DFT results

compound & symmetry & theory & maximum integrated spin magnetization within an atomic sphere [Bohr magnetons] \\
\hline
CoRbRhS3 & #11 & r2SCAN meta-GGA & 2.13 \\
R-phase NiTi & #147 & r2SCAN meta-GGA & 0.34 \\